Computed values

Ca4SnPbO8 [P2/m], -2% biaxial strain in the (100) plane / r2SCAN / maximum first-shell O–neighbour separation r_max 2.494 Å / out-of-plane strain normal to (100) 1.191 %
SnZnO₂ [Pm], at 1.5 GPa / rev-vdW-DF2 / maximum first-shell O–neighbour separation r_max 2.135 Å / volume change -8.455 %